DFT results

When In2GaAlP3Sb in Cm (+1% biaxial strain in the (001) plane) is calculated with HSE, the computed E_gap is 0.95 eV.